Simulation summary

HfZrN2 (No. 12)
functional: DFT-r2SCAN
theoretical density: 10.49 g/cm³
mean distance to the closest neighbouring atom: 2.244 Å
cell length a: 5.581 Å
length of lattice vector b: 9.647 Å
c: 5.568 Å
∠(a, c) of the conventional cell: 109.4 deg

Hg2TeS (No. 69), external pressure of 4 GPa
functional: DFT-PBEsol
volume per atom: 23.0 A^3/atom

TiFeO3 (No. 161)
functional: rSCAN
net spin moment: 0.80 μ_B/atom

CaLu2CrO6 (R-3), on the lattice of CaLa2CrO6
functional: LAK
net spin moment: 0.20 μ_B/atom